DFT results

When Zr4NiGe [I422] is calculated with r²SCAN, the bulk modulus is 122 GPa.